With GGA-PBEsol, we obtain for wz-ZnO with a cation-site Mg concentration of 33.3% ((0001) film at +2% biaxial strain, one quasi-random Zn32Mg16O48 cell, uniform polarization reversal through the layered hexagonal structure) (remark: the same calculation in r2SCAN+rVV10 missed its lab check; real films switch at far lower fields) a forward-switching intrinsic E$_c$, from the steepest gradient of the energy–polarization path of 14.3 MV/cm and an ideal coercive field from the steepest point of the switching energy profile, backward of 14.3 MV/cm.
Calculations on the gas-phase dissociation Sn(tBu)(NMe2)2⁻ → Sn(NMe2)2 + tBu⁻ with ωB97M-V//ωB97X-D3(BJ) (remark: not checked against measurements) yield a dissociation energy at 0 K of 2.77 eV.
With rev-vdW-DF2//r2SCAN+rVV10, we obtain for the reaction Ti(CH3)* + 3 F* → Ti vacancy + TiF3(CH3)(g) at a top Ti atom (originally bonded to 4 O and 2 F) on anatase TiO$_2$(101) covered with 10.3 F per nm² (1.16 nm² cell) (remark: not checked against measurements; a state may be metastable) an etch product desorption energy of 2.96 eV.
Calculations on polar o-HfO$_2$ with 6.25% of the cations replaced by Si (clamped to the polar phase's (111) plane at -1% biaxial strain, in its own lowest orientation, one quasi-random Hf30Si2O64 cell) with HSE06 on r2SCAN+rVV10 geometries (remark: not checked against measurements) yield a highest occupied level relative to that of the polar Pca2_1 film, aligned at the anions of 0.00 eV and a ΔE$_{CBM}$ vs polar Pca21 film (anion alignment) of 0.00 eV.
With r²SCAN, we obtain for the asymmetric Σ75 grain boundary (3 $\bar{4}$ 0)/(2 $\bar{1}$1 10) (52.2°) of Cu (fcc) with C at the interface (lowest arrangement found, 2.09 solute atoms per nm²) (remark: not checked against measurements; may depend on the cell's size) a per-solute average segregation energy vs. the ground-state site in bulk Cu, negative if bound of -1.34 eV.
Calculations on SiHCl adsorbed on Si-terminated PtSi(011) (axes b < a < c) with rev-vdW-DF2 (remark: this method missed its lab check) yield a reaction energy to form it from the gases SiH$_4$, HCl and H$_2$ of -1.42 eV.
With ωB97M-V/SMD//B3LYP-D4, we obtain for the aqueous oxidation of the Si-Si bond of SiH(OSiH3)2-SiH3 (a cluster model of silicon's native oxide) by peracetic acid (3 further explicit waters, etchant at 1 mol/L, multistep oxidation) (remark: this method missed its lab check) a relative Gibbs energy of the pre-reactive complex (25 °C, separated reactants as zero) of 28.1 kJ mol⁻¹, a G$_{rel}$ of the 1st TS (Si–O formation with 2-fold H transfer, 25 °C, separated reactants as reference) of 65.7 kJ mol⁻¹, a Gibbs free energy change for forming the intermediate adduct from the separated reactants at 25 °C of 64.4 kJ mol⁻¹, a ΔG(isolated reactants → TS2) at 25 °C (Si-O formation, Si-Si and O-O cleavage and 2 H transfers in TS2) of 81.4 kJ mol⁻¹ and a G$_{rel}$ of the product complex (25 °C, reference: infinitely separated reactants) of -532.5 kJ mol⁻¹.
Calculations on Al(N(CH$_3$)$_2$)2Cl/Al$_3$Sc(111) (Al/Sc termination) with RPBE//rev-vdW-DF2 (remark: the same calculation in rev-vdW-DF2 missed its lab check) yield an adsorbate binding energy (negative = attractive) of -0.58 eV and a formation energy referenced to solid Al and gas-phase CH$_4$, NH$_3$, HCl and H$_2$ of 2.61 eV.
With r²SCAN, we obtain for an In atom (with a share of the trapped electrons; neighbours O at 2.09, 2.13 and 2.17 Å; nearest metal Ga at 2.73 Å; 1.41 Å from the defect) at an O vacancy (charge 0; the missing O was bonded to 2 In and 1 Ga; nearest metals In at 1.4 Å, Ga at 1.7 Å, In at 2.2 Å, Ga at 3.7 Å and Ga at 3.7 Å) in amorphous InGaZnO$_4$ (a-InGaZnO$_4$) (remark: not checked against measurements; a learned potential made the glass; with the core hole its sign may differ) an In 1s XPS binding energy shift (initial-state approximation) referenced to the mean of all In sites in the defect-free film of 0.24 eV and an In 1s BE shift (initial state only, same atom, defective minus pristine) of 0.38 eV.
With r2SCAN+rVV10, we obtain for the reaction Zr* + 4 F* + CH3OH(g) → ZrF3(OCH3)(g) + HF(g) at the added Zr atom (originally bonded to 6 F) on β-ZrF$_4$(100) with one ZrF$_4$ adunit (1.54 nm² cell) (remark: this method missed its lab check on which materials etch) an overall reaction energy per atom removed of 2.41 eV.
With harmonic transition-state theory on r2SCAN+rVV10//rev-vdW-DF2, we obtain for the reaction SiH2SiH2* → 2 SiH2* on Si-terminated hexagonal MoSi2(10-11) (remark: the same calculation in rev-vdW-DF2 missed its lab check on barriers; the saddle has no imaginary mode on a rigid slab) a log10(k$_f$/s⁻¹) at 200 °C of 7.3, a log10(k$_f$/s⁻¹) at 300 °C of 8.4, a log10(k$_f$/s⁻¹) at 400 °C of 9.1 and a base-10 logarithm of the per-site reverse rate constant in s⁻¹ at 300 °C and unit coverages of 5.2.
With RPBE ΔSCF on r2SCAN+rVV10 geometries, we obtain for a C atom (in CH4, which has no bond to the surface; bonded to 4 H) of reacted CH3 (turned into CH4 (with H from the slab, with no bond to the surface)) on Ru(0001), with a full layer of H in fcc hollows (coverage 0.99 per nm²) (remark: other products may be lower) a binding energy of the C 1s photoemission line (zero at the Fermi level, calibrated using one measured line) of 284.18 eV.
Calculations on the gas-phase TS for protolytic formation of SiCl$_3$NHC(CH$_3$)$_3$ from SiCl$_4$ and (CH$_3$)$_3$CNH$_2$ with release of HCl (singlet path) with ωB97X-D3(BJ) yield a d(Si–Cl) of the breaking bond of 2.93 Å, a Si-Cl Mayer bond order (breaking bond) of 0.30, a d(H–N) of the breaking bond of 1.09 Å, a H-N Mayer bond order (breaking bond) of 0.72, a d(Si–N) of the forming bond of 1.83 Å and a BO_Mayer(Si–N) of the forming bond of 0.92.
Calculations on hexafluorobutadiene adsorbed on bare W(110) (coverage 0.88 per nm², intact) with r2SCAN+rVV10 (remark: this method missed its lab check; at best metastable, as a reacted form is lower in r2SCAN+rVV10) yield an electronic adsorption energy ΔE$_{ads}$, exothermic negative of -3.18 eV.
With r²SCAN, we obtain for an N vacancy near the interface of Si3N4 on the polar faces of GaN (6.0 Å into the GaN from interface 2, the N face, (000-1), of GaN against Si3N4, at a site bonded to 4 Ga, Fermi level at the VBM of GaN, against N2 molecules) (remark: one site in one model; not checked against measurements) an E$_{form}$(q = +1) of 1.82 eV, an E$_{form}$(q = 0) of 4.24 eV and an E$_{form}$(q = -1) of 6.84 eV.
With LAK on r2SCAN geometries, we obtain for an O atom (neighbours Ga at 1.86 Å (which has 4 O), In at 2.16 Å (5 O), In at 2.23 Å (6 O), In at 2.33 Å (6 O); 2.77 Å from the defect) at an O vacancy (charge +1; the missing O was bonded to 2 In, 1 Ga and 1 Zn; nearest metals Ga at 1.8 Å, In at 2.3 Å, In at 2.4 Å, Zn at 2.5 Å and Ga at 3.2 Å) in a-InGaZnO (In:Ga:Zn = 2:1:3) (remark: not checked against measurements; a learned potential made the glass; it may ionize in a larger cell; this form is never the stable one in HSE06) a ¹⁷O isotropic hfcc of -54.3 MHz, a smallest-magnitude principal component of the oxygen-17 hyperfine interaction of -47.0 MHz, an oxygen-17 principal hyperfine parameter A of intermediate magnitude of -47.5 MHz and a principal ¹⁷O hyperfine coupling constant of largest magnitude of -68.4 MHz.